Simulation summary

1. ZnCdGaNO2 (space group P21): HSE mixing enthalpy with respect to Cmc21 Zn₂GaNO₂ and Cmc21 Cd₂GaNO₂ 1.926 meV atom⁻¹